compound & symmetry & case & functional & ΔE vs. the undeformed cell [meV/atom] & shear stress σ$_{s}$ [GPa] \\
\hline
Ag1 Ga1 S2 & #166 & +2.25% shear strain between [11-20] and [1-100] & MACE-MPA-0+D3(BJ) (machine-learned potential) & 0.892 & 0.637 \\